a single Ru adatom at an A step (with a square microfacet) of Ir(111); transition-state theory on RPBE with r2SCAN+rVV10's prefactor (remark: the same calculation in r2SCAN+rVV10 missed its lab check on barriers; functionals disagree on its spin); Γ_hop per path on the terrace at 25 °C 2.9e+07 s⁻¹; Γ_hop per path on the terrace at 100 °C 2.8e+08 s⁻¹; Γ_hop per path on the terrace at 250 °C 3.7e+09 s⁻¹; Γ_hop per path on the terrace at 400 °C 1.6e+10 s⁻¹
isolated Au adatom at a close-packed step edge of Mo(110); transition-state theory on r2SCAN+rVV10 (remark: this method missed its lab check on barriers; the slab's magnetism may be an artefact); Γ_hop per path on the terrace at 25 °C 1.3e+08 s⁻¹; Γ_hop per path on the terrace at 100 °C 7.6e+08 s⁻¹; Γ_hop per path on the terrace at 250 °C 5.5e+09 s⁻¹; Γ_hop per path on the terrace at 400 °C 1.6e+10 s⁻¹
lone Au adatom at a square-microfaceted A step on Al(111); transition-state theory on PBEsol with r2SCAN+rVV10's prefactor (remark: the same calculation in r2SCAN+rVV10 missed its lab check on barriers); Γ_hop per path on the terrace at 25 °C 2.6e+10 s⁻¹; Γ_hop per path on the terrace at 100 °C 5.8e+10 s⁻¹
a single Mo adatom at a B step (with a triangular microfacet) of Au(111); transition-state theory on PBEsol with r2SCAN+rVV10's prefactor (remark: the same calculation in r2SCAN+rVV10 missed its lab check on barriers; the adatom is metastable, as it's lower once it enters or rearranges the surface); Γ_hop per path on the terrace at 25 °C 1.7e+10 s⁻¹; Γ_hop per path on the terrace at 100 °C 4.1e+10 s⁻¹
lone Ni adatom at a square-microfaceted A step on Ru(0001); transition-state theory on PBEsol (remark: the same calculation in r2SCAN+rVV10 missed its lab check on barriers); Γ_hop per path on the terrace at 25 °C 1.6e+07 s⁻¹; Γ_hop per path on the terrace at 100 °C 1.9e+08 s⁻¹; Γ_hop per path on the terrace at 250 °C 3.2e+09 s⁻¹; Γ_hop per path on the terrace at 400 °C 1.5e+10 s⁻¹
a single Mo adatom at a B step (with a triangular microfacet) of Cu(111); transition-state theory on r2SCAN+rVV10 (remark: this method missed its lab check on barriers; the adatom is metastable, as it's lower once it enters or rearranges the surface; only a scale, as the barrier is under 3 kT); Γ_hop per path on the terrace at 25 °C 5e+11 s⁻¹; Γ_hop per path on the terrace at 100 °C 5.5e+11 s⁻¹; Γ_hop per path on the terrace at 250 °C 6.3e+11 s⁻¹; Γ_hop per path on the terrace at 400 °C 6.7e+11 s⁻¹
a single Cu adatom at a B step (with a triangular microfacet) of Rh(111); transition-state theory on RPBE with PBEsol's prefactor (remark: the same calculation in r2SCAN+rVV10 missed its lab check on barriers); Γ_hop per path on the terrace at 25 °C 2.9e+10 s⁻¹; Γ_hop per path on the terrace at 100 °C 6.7e+10 s⁻¹
lone Cu adatom at a square-microfaceted A step on Pt(111); transition-state theory on PBEsol (remark: the same calculation in r2SCAN+rVV10 missed its lab check on barriers); Γ_hop per path on the terrace at 25 °C 1.2e+09 s⁻¹; Γ_hop per path on the terrace at 100 °C 5.7e+09 s⁻¹; Γ_hop per path on the terrace at 250 °C 3.2e+10 s⁻¹; Γ_hop per path on the terrace at 400 °C 8.5e+10 s⁻¹
isolated Cu adatom at a close-packed step edge of W(110); transition-state theory on RPBE with r2SCAN+rVV10's prefactor (remark: the same calculation in r2SCAN+rVV10 missed its lab check on barriers); Γ_hop per path on the terrace at 25 °C 7.6e+07 s⁻¹; Γ_hop per path on the terrace at 100 °C 5.3e+08 s⁻¹; Γ_hop per path on the terrace at 250 °C 4.9e+09 s⁻¹; Γ_hop per path on the terrace at 400 °C 1.7e+10 s⁻¹
one adsorbed Pd atom at an A-type step (square, {100}-like step face) on Pd(111); transition-state theory on PBEsol (remark: the same calculation in r2SCAN+rVV10 missed its lab check on barriers); Γ_hop per path on the terrace at 25 °C 1.2e+10 s⁻¹; Γ_hop per path on the terrace at 100 °C 3.4e+10 s⁻¹